Computed values

[PBEsol] SrNiCu2 (R3m), neutral Cu vacancy (site 1 of 2), 32-atom cell: density of electronic states g(E) within roughly 0.4 eV on either side of the Fermi level = 0.541 states/eV per atom
[PBEsol] orthorhombic TiV₂NbO₈ (Cmm2, #35): density of electronic states g(E) within roughly 0.4 eV on either side of the Fermi level = 0.381 states/eV per atom, spin polarization near the Fermi level = 82.76 %, highest spin moment of any atom = 1.166 μB
[r2SCAN+rVV10+SOC] (010) monoclinic ordered Sc₀.₇₅Ga₀.₂₅N surface (C2/m, #12), thickness t = 7.8 Å (remark: doubtful: it includes the strain energy of another functional's geometry): E_surf = 3.01 J m-2
[PET-OMat-S (machine-learned potential)] MoVS₄, neutral Va_S (next to 1 Mo and 2 V) in a sheet, 36-atom supercell, referenced to the pure elements: defect formation energy = 2.35 eV
[MVS] HfNbMn2 (P4/mmm), (110) surface, 8.7 Å film: calculated E_g = 0.00 eV
[HSE06] Ni8Sb (I4/mmm), (110) surface, 10.6 Å film: density of electronic states g(E) within roughly 0.2 eV on either side of the Fermi level = 0.280 states/eV per atom, spin polarization near the Fermi level = 0.56 %, highest spin moment of any atom = 0.894 μB
[r2SCAN] Mn2Ta2O7 (C2/m) (remark: not the ground state): electron band mass = 1.67 m0
[PBEsol+SOC] monoclinic Al₅Sb₃Te₃ (Pm, #6), P_Te (2-fold site), 1 out of 9: total spin magnetic moment of the cell = 1.002 μB, highest spin moment of any atom = 0.279 μB, magnitude of the largest atomic orbital magnetic moment = 0.004 μB
[HSE06] La2Pt4CuSi3 (C222), neutral La vacancy, 40-atom cell: density of electronic states g(E) within roughly 0.4 eV on either side of the Fermi level = 0.435 states/eV per atom
[PBEsol] tetragonal Cr₂FeGaN (P4/mmm, #123), neutral Fe_Ga, 30-atom supercell, referenced to the pure elements (remark: doubtful): defect formation energy = 0.60 eV
[r2SCAN] Ir2Rh (I4/mmm), (100) surface, 6.7 Å film: E_surf = 2.93 J m-2
[HSE03] SrTeO4 (C2/c): calculated minimum direct energy gap = 2.930 eV
[BEEF-vdW] monoclinic Co₆Ni₄ZnSi₁₉ (C2, #5): density of electronic states g(E) within roughly 0.4 eV on either side of the Fermi level = 0.279 states/eV per atom
[r2SCAN] trigonal Ba₃Sc₂BiO₉ (P-3m1, #164): density of electronic states g(E) within roughly 0.4 eV on either side of the Fermi level = 0.593 states/eV per atom
[LDA] Ga2AlAs3 (P31m), (10-10) surface, 6.0 Å film: E_vac − E_CBM = 4.72 eV
[HSEsol] Mg4Pd2Sn5 (P2/m), neutral Sn vacancy (site 2 of 3), 33-atom cell: density of electronic states g(E) within roughly 0.4 eV on either side of the Fermi level = 0.304 states/eV per atom